Computed values

Q: What does rVV10 give for a (10-10) slab of hcp yttrium (space group P63/mmc, No. 194) (film 9.3 angstroms in thickness)?
A: The average DOS within approximately ±0.2 eV of the Fermi level is 2.073 states/eV per atom.

Q: What does PBE+D3 give for the (11-20) surface of HgIn (space group R-3m) (7.4 Å film)?
A: The average DOS within approximately ±0.2 eV of the Fermi level is 0.473 states/eV per atom.

Task: estimate the LDA result for a (001) thin film of indium phosphide (InP) (thickness ~14 Å, Al replacing the outermost In atoms) (remark: doubtful).
Answer: average DOS within approximately ±0.2 eV of the Fermi level 0.547 states/eV per atom

Task: estimate the PBE result for a (010) slab of CoNiCu intermetallic (space group Imm2, No. 44) (film 7.0 angstroms in thickness).
Answer: average DOS within approximately ±0.2 eV of the Fermi level 1.181 states/eV per atom, degree of spin polarisation around EF -73.46 % and largest single-site spin moment (m_max) 1.814 Bohr magnetons

Task: estimate the PBE result for TaGa2Al (space group I-4m2).
Answer: average DOS within approximately ±0.2 eV of the Fermi level 0.152 states/eV per atom and average vF 3.854 10⁵ m/s

Q: What does PBEsol give for a (10-10) slab of CoAu3Cu2Sn6 intermetallic (space group P-3m1, No. 164) (film 10.8 angstroms in thickness)?
A: The average DOS within approximately ±0.2 eV of the Fermi level is 0.543 states/eV per atom.

Q: What does RPBE give for the (311) surface of fcc La (space group Fm-3m) (10.8 Å film)?
A: The average DOS within approximately ±0.2 eV of the Fermi level is 1.569 states/eV per atom.

Q: What does PBEsol give for a (111) slab of bcc iron (film 10.6 angstroms in thickness)?
A: The average DOS within approximately ±0.2 eV of the Fermi level is 1.192 states/eV per atom, the degree of spin polarisation around EF is 11.92 % and the largest single-site spin moment (m_max) is 2.753 Bohr magnetons.

Q: What does PBE give for a (100) slab of CaAg intermetallic (space group Cmcm, No. 63) (film 4.1 angstroms in thickness) (remark: doubtful)?
A: The average DOS within approximately ±0.2 eV of the Fermi level is 0.363 states/eV per atom.

Q: What does PBE give for W3Ge2Si4 (space group Fmm2, No. 42)?
A: The average DOS within approximately ±0.2 eV of the Fermi level is 0.134 states/eV per atom.

Q: What does LDA give for the (10-10) surface of Ti3CN2 (space group P-3m1) (10.5 Å film)?
A: The average DOS within approximately ±0.2 eV of the Fermi level is 0.420 states/eV per atom.

Q: What does PW91 give for the (100) surface of HfNi2Si2 (space group I4/mmm) (5.6 Å film)?
A: The average DOS within approximately ±0.2 eV of the Fermi level is 0.747 states/eV per atom.

Q: What does PBEsol give for a (100) slab of tungsten diphosphide (WP2) (space group C2/m, No. 12) (film 3.7 angstroms in thickness)?
A: The average DOS within approximately ±0.2 eV of the Fermi level is 0.463 states/eV per atom.

Q: What does optB86b-vdW give for TiSnS2Se2 (space group P2/m, No. 10)?
A: The average DOS within approximately ±0.2 eV of the Fermi level is 0.255 states/eV per atom.

Q: What does r2SCAN give for NbMoS4 (niobium molybdenum sulfide) (space group Cm, No. 8)?
A: The average DOS within approximately ±0.2 eV of the Fermi level is 0.451 states/eV per atom.

Task: estimate the PW91 result for a (010) thin film of CoFe intermetallic (parent-cubic {110} orientation, with a thickness of about 10 Å).
Answer: average DOS within approximately ±0.2 eV of the Fermi level 0.908 states/eV per atom, degree of spin polarisation around EF -62.79 % and largest single-site spin moment (m_max) 2.804 Bohr magnetons

Q: What does PBE+rVV10L give for a (100) slab of TaNbN (tantalum niobium nitride) (space group P4/nmm, No. 129) (film 7.8 angstroms in thickness)?
A: The average DOS within approximately ±0.2 eV of the Fermi level is 0.751 states/eV per atom.

Task: estimate the revPBE result for a (11-20) film of SrLa (about 12 Å thick, with Na for the outermost Sr).
Answer: average DOS within approximately ±0.2 eV of the Fermi level 1.586 states/eV per atom

Task: estimate the PBE result for a (111) slab of L12 ScPt3 (space group Pm-3m, No. 221) (film 4.6 angstroms in thickness).
Answer: average DOS within approximately ±0.2 eV of the Fermi level 1.157 states/eV per atom

Task: estimate the LDA result for the (111) surface of Au (space group Fm-3m) (4.7 Å film).
Answer: average DOS within approximately ±0.2 eV of the Fermi level 0.306 states/eV per atom

Task: estimate the r2SCAN result for a (111) slab of L12 HfRh3 (film 4.5 angstroms in thickness).
Answer: average DOS within approximately ±0.2 eV of the Fermi level 1.082 states/eV per atom

Q: What does PBE give for a (101) film of Hf2Ge (about 8 Å thick, with Li for the outermost Hf)?
A: The average DOS within approximately ±0.2 eV of the Fermi level is 0.785 states/eV per atom.

Task: estimate the PBE result for a (110) slab of RuIrZnSn intermetallic (space group P4mm, No. 99) (film 4.4 angstroms in thickness).
Answer: average DOS within approximately ±0.2 eV of the Fermi level 1.073 states/eV per atom

Q: What does PW91 give for a (100) slab of Ta2CN (space group Imm2, No. 44) (film 7.4 angstroms in thickness)?
A: The average DOS within approximately ±0.2 eV of the Fermi level is 0.563 states/eV per atom.